Computed values

Task: estimate the GGA-PBEsol result for a Zn<sub>Ni</sub> center in PdNi<sub>2</sub>S<sub>4</sub> [I4<sub>1</sub>/amd, #141] (on 1 of 8 sublattice sites).
Answer: density of states within about 0.4 eV of the Fermi energy 0.548 states/eV per atom

Task: estimate the r²SCAN result for a Sb<sub>W</sub> center in ε-tungsten hemicarbide (on 1 of 18 sublattice sites).
Answer: density of states within about 0.4 eV of the Fermi energy 0.491 states/eV per atom

Task: estimate the HSE result for a neutral v<sub>Ti</sub> center in Ti<sub>2</sub>MoCu [Fm-3m, #225] (periodic cell with 32 atoms).
Answer: density of states within about 0.4 eV of the Fermi energy 0.577 states/eV per atom

Task: estimate the BEEF-vdW result for a neutral Ta<sub>Cu</sub> center in TaAu<sub>2</sub>Cu [P4/mmm, #123] (periodic cell with 32 atoms).
Answer: density of states within about 0.4 eV of the Fermi energy 0.610 states/eV per atom

Q: What does HISS give for a neutral v<sub>Ta</sub> center in Hf<sub>3</sub>Ta<sub>2</sub>NbC<sub>6</sub> [P-1, #2] (periodic cell with 24 atoms)?
A: The density of states within about 0.4 eV of the Fermi energy is 0.149 states/eV per atom.

Q: What does r²SCAN give for a Mn<sub>Cu</sub> center (site 6 of 7) in Ni<sub>5</sub>Cu<sub>7</sub> [P3m1, #156] (Mn doping level: 14.3%)?
A: The density of states within about 0.4 eV of the Fermi energy is 0.791 states/eV per atom, the total magnetization of the cell is 6.446 μ_B and the largest on-site spin moment is 3.393 μ_B.

Q: What does GGA-PBEsol give for a neutral N<sub>i</sub> center in Sc<sub>2</sub>ZrIr<sub>9</sub> [P4/mmm, #123] (periodic cell with 24 atoms)?
A: The density of states within about 0.4 eV of the Fermi energy is 0.697 states/eV per atom.

Q: What does TM give for PtTe [R-3m, #166]?
A: The density of states within about 0.4 eV of the Fermi energy is 0.449 states/eV per atom.